Simulation summary

Task: estimate the LDA result for NaSb3O9 in P6/mmm (remark: doubtful).
Answer: DOS within ~0.4 eV of EF 0.513 states/eV per atom

Task: estimate the LDA result for ZrTi9Ge6 in Amm2 (at 6 GPa).
Answer: DOS within ~0.4 eV of EF 0.716 states/eV per atom

Task: estimate the GFN1-xTB (tight binding) result for AlB5P6 in P-62m (at 2 GPa).
Answer: DOS within ~0.4 eV of EF 0.080 states/eV per atom

Task: estimate the AM05 result for Co7Ge2Si2 in P3m1.
Answer: DOS within ~0.4 eV of EF 1.065 states/eV per atom, spin polarization P close to the Fermi level -15.11 % and largest local magnetic moment (spin contribution) 0.637 μ_B